Computed values

When the etch step *OH + *OH → *O + H2O(g) (H2O forming from OH and a neighbouring OH; once the site has reacted with 2 HCl) on uncovered (110) surface of TiO₂ in the rutile structure (1.15 nm² supercell) is calculated with HSE06-D3(BJ)//r²SCAN+rVV10 (remark: not checked against measurements; a better way to the gas may need less; sensitive to the slab's thickness), the product desorption energy is 1.66 eV.
We ran rev-vdW-DF2 on the reaction Al(CH3)2Cl* → Al(CH3)2* + Cl* on Al-terminated Al3Ta(110) precovered with 3.6 N(CH3)2 per nm² (1.4 nm² cell) (remark: the layer rearranges into a higher form than its reference, and a lower one may exist) and found that its stretched Al-Cl bond length in the TS geometry (bond breaking) is 3.34 Å, its ν_imag of the transition state (magnitude, slab frozen) is 52 cm-1, its q_ads(TS), net Bader charge is -0.92 e and its ZPE correction to Ea,fwd is -0.05 eV.
We ran rev-vdW-DF2//r²SCAN+rVV10 on the reaction GaCH3(g) + H* → GaH(CH3)* (insertion in a surface bond) at a surface Ge atom next to Ge on hydrogen-terminated Si(001)-2×1 surface (cell area 2.36 nm²) (remark: not checked against measurements) and found that its E(TS) − E(adsorbed reactants) is 0.61 eV, its ΔE‡ relative to separated reactants is 0.02 eV and its Ea (reverse) is 1.32 eV.
We ran r²SCAN with semicore states on a Ga atom (bonded to 4 O at 1.82 to 1.97 Å) in a-InGaZnO (In:Ga:Zn = 5:1:6) (quenched, defect-free, sample ID 6) (remark: such values missed their lab check; a learned potential made the glass) and found that its gallium-71 quadrupolar coupling C_Q is 27.1 MHz.
When a regular Al-O bond near the interface of Al₂O₃ on GaN(0001) (1.1 Å into the amorphous Al2O3 from interface 2, the N face, (000-1), of GaN against Al2O3, total charge 0, reaction: Al-O + H2 → Al-H + H-O) is calculated with HISS (remark: one path at one site in one model; not checked against measurements), the initial-state energy on the reaction path, measured from the bare neutral site and isolated H₂ is 0.75 eV, the ΔETS vs. neutral site + H₂(g) is 2.44 eV and the ΔEFS vs. neutral site + H₂(g) is 2.04 eV.
We ran DFT (r2SCAN) on an O atom (bonded to 3 In; to 3 In and 1 Zn without the defect; 3.60 Å from the defect) at two interstitial H from a split H2 (charge 0; as one H on metal and a hydroxyl; the metals nearest to either H are Zn at 1.6 Å, Zn at 1.7 Å, In at 2.6 Å, Zn at 2.6 Å and In at 2.6 Å) in amorphous In-Zn oxide (In:Zn = 2:1) (remark: such values missed their lab check; a learned potential made the glass) and found that its ¹⁷O C_Q is 4.25 MHz and its EFG asymmetry parameter η is 0.65.
When the Si-N bond-breaking reaction in wet etching of silicon nitride by aqueous HF plus H₃O⁺ (cluster model Si(OH)₃-NHSi(NH₂)₃) (extra explicit H2O: 3, etchant: 1 mol/L, preassociated, mechanism: associative) is calculated with LC-ωPBE-D3(BJ)/SMD//B3LYP-D4 (remark: this method missed its lab check; the change with temperature is unreliable; ωB97M-V's Si-N barriers are far below those from measured etch rates), the log10 of the pseudo-first-order Eyring rate constant per bond in s⁻¹ at 80 °C and 1 mol/L preassociated etchant is 7.2.
When Ti-doped Si (Fd-3m, 3.12 at.% substitutional Ti, 1.5×10²¹ cm⁻³) (neutral dopants in a periodic supercell, undoped r2SCAN lattice parameters, without SOC) is calculated with DFT (r2SCAN) (remark: not checked against measurements), the ΔEC on doping, lowest sublevel of the split edge is -0.196 eV, the lowest-sublevel spectral weight of the split conduction band minimum (CBM) is 52 %, the doping-induced energy shift of the second level from the bottom of the split CB edge manifold is 0.343 eV, the spectral weight of the second-lowest level of the split conduction band edge is 21 %, the energy shift due to doping of the third-lowest-lying level of the split conduction band bottom is 0.730 eV and the SW of the third-lowest conduction-band-edge sublevel is 15 %.
We ran r²SCAN + Kubo-Greenwood on PBEsol geometries on niobium atoms randomly occupying aluminum lattice sites in ruthenium aluminide in Pm3̄m, No. 221 (mean over directions with stationary atoms, defect-to-lattice-site ratio 11.8:100, or 24% of the aluminum positions) and found that its ρ0 is 69.7 μΩ·cm and its ratio of residual resistivity ρ0 to defect content is 5.9 μΩ cm per % of sites.
We ran binary-encounter-Bethe (BEB) theory on Hartree-Fock orbitals with an ωB97M-V threshold on gaseous Mo(C6H6)(CO)2 (name: (benzene)dicarbonylmolybdenum) (remark: not checked against measurements) and found that its total electron impact ionisation cross-section at 8 eV is 0.517 Å² and its total electron impact ionisation cross-section at 10 eV is 1.93 Å².
When the reaction Hf(CH3O)(MeCp)2(NH)* + H* → Hf(MeCp)2(NH)* + CH3OH* on Hf/N-terminated HfN(100) is calculated with harmonic transition-state theory on r²SCAN+rVV10//rev-vdW-DF2 (remark: the same calculation in rev-vdW-DF2 missed its lab check on barriers; an adsorbate's ring lies on the surface, and has nearly left its metal; a much lower path may exist; only an estimate, as no saddle converged), the log10 of the reverse rate constant in s⁻¹ at 300 °C, per site at unit coverages is -3.1.
When a surface W atom (bonded to 10 W, and to B of the adsorbate; level with the adsorbate-free surface's top heavy atom) beside the adsorbed product of the step B2H6 → H* + B2H5* (B2H6 dissociates at its B-H bond) on bare W(110) (coverage 0.88 per nm²) is calculated with r²SCAN on r²SCAN+rVV10 geometries (remark: the product may have lower forms), the net Bader charge of the tungsten atom in the ground state is 0.14 e and the q_Bader(W) with the core hole (hole charge included) is -0.46 e.
When the band of the In-O stretch of OH bonded to Ga and In (mixed with the skeletal bend at OH bonded to Ga and In; skeletal bend at Mo bonded to Cl and four O; one mode per cell) at the reacting site before the step O-MoO2Cl* + H2O → O-MoO2(OH)* + HCl (earlier: MoO2Cl2 binds at O-H and loses Cl as HCl) on a-InGaZnO₄ (6.9 OH/nm²) (1.2 nm² surface cell) is calculated with DFT-PBEsol (remark: such values missed their lab check in r2SCAN+rVV10; one small patch, and a learned potential made the glass; less sure, as it couples to atoms that were held), the harmonic vibrational frequency is 404 cm-1.
We ran hybrid DFT (HSE06) on Au on Al's site in YAl3N4 in Cm (an ordered alloy, on the 2a site with 4 N neighbours at a mean 1.96 Å) and found that its nearest-neighbour Au–N distance, charge state +4 is 2.05 Å, its Au off-site displacement, q = +4 is 0.67 Å, its nearest-neighbour Au–N distance, charge state +3 is 2.08 Å, its Au off-site displacement, q = +3 is 0.65 Å, its nearest-neighbour Au–N distance, charge state -1 is 2.11 Å and its Au off-site displacement, q = -1 is 0.63 Å.
We ran LAK with a full core hole on r²SCAN geometries on an O atom (neighbours Ga at 1.85 Å (which has 4 O), In at 2.15 Å (5 O), In at 2.22 Å (6 O), In at 2.23 Å (5 O); 1.47 Å from the defect) at an O vacancy (charge +2; the missing O was bonded to 3 In and 1 Ga; nearest metals In at 2.0 Å, In at 2.1 Å, Ga at 2.3 Å, In at 2.5 Å and Ga at 3.3 Å) in indium gallium oxide (amorphous, 1 In per 1 Ga) (remark: such values missed their lab check; a learned potential made the glass) and found that its shift in the O K-edge absorption threshold with respect to the same atom without the defect is 0.09 eV and its shift in the center of gravity of the O K-edge absorption relative to the same atom without the defect is 0.27 eV.
We ran rev-vdW-DF2 on the band of the antisymmetric Al-C stretch of CH3 bonded to two Al (mixed with the symmetric Al-C stretch of CH3 bonded to Al; one mode per cell) at the reacting site after the step O-SiMe3* + Al2Me6 → O-Al2Me5* + SiMe4 (earlier: SiMe3(NMe2) binds at O-H and loses NMe2 as HNMe2) on α-cristobalite SiO2(101) with 4.9 single silanols per nm² (1.6 nm² cell) (remark: not checked against measurements; the product may have lower forms) and found that its IR intensity per cell with the field normal to the surface is 2.1 km/mol.
When the rupture of the Si–N linkage of Si(NH₂)(OH)₂-NHSiH₃, a molecular model of silicon nitride, by HF together with H₃PO₄ in aqueous medium (extra explicit H2O: 3, etchant: 1 mol/L, preassociated, mechanism: associative) is calculated with r²SCAN-D4/SMD//B3LYP-D4 (remark: this method missed its lab check), the relative Gibbs energy of the pre-reactive complex (25 °C, separated reactants as zero) is -23.9 kJ mol⁻¹, the ΔG_TS1 relative to the sum of the isolated reactants (Si–O bond making, T = 25 °C) is 2.9 kJ mol⁻¹, the free energy of intermediate 1 (adduct) at 25 °C with respect to the separated reactants is -20.3 kJ mol⁻¹, the G_rel of the 2nd TS (H transfer, 25 °C, reference: reactants at infinite separation) is -17.1 kJ mol⁻¹, the free energy of intermediate 2 (an adduct) with respect to the isolated reactants at 25 °C is -44.4 kJ mol⁻¹ and the ΔG‡ of TS3 for Si–F formation with H transfer at 25 °C, measured from the separated reactants is -7.6 kJ mol⁻¹.
When Ga on Ge's site in Ge4SeS3 in P-1 (an ordered alloy, on the 2i site with 3 S neighbours at a mean 2.44 Å) is calculated with r²SCAN+rVV10, the unpaired-spin count for q = +1 is 0.0, the unpaired-spin count for q = 0 is 1, the unpaired-spin count for q = -1 is 0.0 and the Ga local moment for q = 0 (PAW sphere) is 0.23 μ_B.
When a Zn atom (bonded to 4 O; 3.21 Å from the defect) at an O vacancy holding one H (charge +1; as H on metal; the missing O was bonded to 2 Ga and 1 Zn; nearest metals Zn at 1.9 Å, Ga at 2.0 Å, Ga at 2.4 Å, Zn at 3.2 Å and Ga at 3.3 Å) in gallium zinc oxide (amorphous, 1 Ga per 2 Zn) is calculated with HSE06 on r²SCAN geometries (remark: such values missed their lab check; a learned potential made the glass), the ⁶⁷Zn quadrupolar coupling constant C_Q is 32.2 MHz.
When [TiO(C₉H₆NO)(OH)₃]²⁻ in aqueous solution (distorted octahedral, singlet, ligand bound by 1 phenolic O and 1 ring N; ligand, in any protonation state: 8-hydroxyquinolinate) is calculated with B3LYP-D4/C-PCM with no outer waters, the internuclear distance between the most positively charged H and the O bonded to it is 0.967 Å, the ZPE correction is 445.6 kJ mol⁻¹ and the CN of Ti is 6.
When neutral Si–Ge bond hydrolysis in Si(OH)₂F–GeH₃ (SiGe cluster model) in water (+3 explicit H2O, pure H2O, associative) is calculated with PBE0-D3(BJ)/SMD//B3LYP-D4 (remark: this method missed its lab check; the change with temperature is unreliable; ωB97M-V's barriers for Ge and SiGe are far above those from measured etch rates), the lg(k/s⁻¹) per bond from Eyring theory in pure H2O at 80 °C is 1.3 and the lg(k/s⁻¹) per bond from Eyring theory in pure H2O at 160 °C is 1.8.
We ran ωB97M-V//r²SCAN+rVV10 on the reaction CH3* + H* → CH4(g) (recombinative desorption) at two bonded surface atoms (In-CH3 and As-H) on otherwise clean InAs(110) surface (1.57 nm² supercell) (remark: r2SCAN+rVV10 missed its lab check on barriers) and found that its reaction barrier is 1.80 eV and its Ea,rev (from adsorbed products) is 2.37 eV.
We ran ωB97M-V//ωB97X-D3(BJ) on the initial complex of Ga(CH₃)F₂ with Al(CH₃)₃ on the gas-phase ligand-exchange pathway to Ga(CH₃)₂F + Al(CH₃)₂F (singlet spin state) (remark: not checked against measurements) and found that its 298 K enthalpy referenced to the isolated reactants is -48.9 kJ mol⁻¹.
We ran hybrid DFT (HSE06) on B on Si's site next to F on O's site in HfSiO4 in I41/amd (charge -1, spin 1/2, about Cs symmetry, nucleus: Si with 4 O at 1.65 to 1.70 Å, 2.55 Å from the atom with the most spin) (remark: this charge is never the stable one) and found that its Voronoi atomic spin population ρ is 0.157 electrons, its spin-up minus spin-down s occupation in the atom's PAW sphere is 0.014 electrons, its local p-channel spin population (PAW-sphere projection) is 0.037 electrons and its d contribution to the site's PAW-sphere spin magnetisation is 0.025 electrons.
When Ga on Si's site next to interstitial F in 4H-SiC in P63mc (4H polytype, charge -1, spin 1/2, on the hexagonal site of Si, about C1 symmetry, nucleus: F with 2 Si at 1.79 to 1.97 Å and 1 Ga at 1.95 Å, part of the defect, 2.25 Å from the atom with the most spin) is calculated with hybrid DFT (HSE06) (remark: this charge is never the stable one), the Voronoi atomic spin population ρ is 0.057 electrons, the spin-up minus spin-down s occupation in the atom's PAW sphere is 0.002 electrons and the local p-channel spin population (PAW-sphere projection) is 0.047 electrons.
We ran HSE06 ΔSCF on r²SCAN+rVV10 geometries on a surface O atom (bonded to H and Zn; accepting an H bond from O; 0.7 Å above the adsorbate-free surface's top heavy atom) beside reacted H2O2 (split into HO2 (on Zn) and H (on O)) on hydroxylated wurtzite ZnO(0001), with 5.6 bridging OH per nm² (coverage 0.92 per nm²) (remark: the slab has an unscreened polarization field; the slab's own field lowers the top's lines by roughly 0.2 eV against the substrate's; other products may be lower) and found that its binding energy Eb of the oxygen 1s level with respect to the vacuum level of the surface without adsorbates (calibrated to one measured line) is 534.12 eV and its O 1s chemical shift referenced to the substrate's own O 1s line is 1.01 eV.
When Ti migration by the interstitial mechanism in zinc-blende GaP in F-43m (path: the lowest for long-range travel, charge +1) is calculated with DFT-PBEsol (remark: not checked against measurements), the migration barrier is 1.75 eV, the migration volume ΔVm = ∂Em/∂P is 11.3 Å3, the strain derivative of the migration barrier for biaxial strain in the (001) plane (tensile positive), minimum over orientations is -70 meV/%, the rate of change of the diffusion barrier with equibiaxial tensile strain in the (001) plane, highest value over orientations is -58 meV/%, the minimum strain derivative of the migration barrier over orientations, uniaxial stress along [110] (tensile strain positive) is -57 meV/% and the highest change in migration barrier per unit tensile strain over all orientations, uniaxial stress along [110] is 0 meV/%.
When a freestanding [21̄1̄0]-oriented nanowire, 0.64 nm in diameter, of rhenium in P6₃/mmc, No. 194 (6 atoms/cell, 300 K, I ∥ wire axis) is calculated with PBEsol + non-self-consistent spin-orbit coupling on rescaled r²SCAN geometries (remark: not checked against measurements), the ballistic quantum conductance at ΔEF = -0.2 eV is 5.15 G₀, the ballistic quantum conductance at ΔEF = -0.1 eV is 5.02 G₀, the ballistic quantum conductance at ΔEF = +0.1 eV is 5.80 G₀ and the ballistic quantum conductance at ΔEF = +0.2 eV is 4.77 G₀.
When Co replacing In (Co_In) in ordered In₀.₅Al₀.₅P in P4̄m2, No. 115 is calculated with hybrid DFT (HSE06) (remark: less sure for a partly filled d or f shell; this method missed its lab check), the acceptor level (0/-) above Ev is 0.31 eV and the acceptor level (0/-) below Ec is 1.96 eV.
We ran r²SCAN molecular dynamics on one impact of a neutral 25 eV F atom on bare Si(100), with buckled dimers (p(2×2)) (incident along the normal, on a line that passes 1.79 Å from Si at the top and 0.84 Å from Si 1.4 Å below the top, slab at 0 K) (remark: one trajectory, not a mean) and found that its kinetic energy of all atoms neither sputtered nor reflected at the end of the run (581 fs) is 8.02 eV, its end-of-run PE gain (after 581 fs) is 4.93 eV and its E_diss (damping into the surrounding solid, end of the 581 fs run) is 11.89 eV.
We ran rev-vdW-DF2 on SiH₃N(CH₃)₂ adsorbed on the PF₃-precovered Si-terminated Mo₃Si(110) surface (3.7 PF₃/nm²) (supercell area of 1.35 nm²) (remark: the layer rearranges into a higher form than its reference, and a lower one may exist) and found that its closest N(ads)–Si(surf) contact is 2.07 Å, its closest Si(ads)–Mo(surf) contact is 2.50 Å, its shortest Si-Si bond length at the adsorbate/surface interface is 2.61 Å, its closest H(ads)–Mo(surf) contact is 1.81 Å, its maximum C–N bond distance in the adsorbate is 1.49 Å and its N-Si bond length of the adsorbed species is 1.86 Å.
When BAs:Si (F-43m, N_Si = 5.7×10²⁰ cm⁻³, 1.56% of B sites) (neutral dopants in a periodic supercell, undoped r2SCAN lattice parameters, without SOC) is calculated with DFT (r2SCAN) (remark: not checked against measurements), the calculated undoped host band gap is 1.364 eV.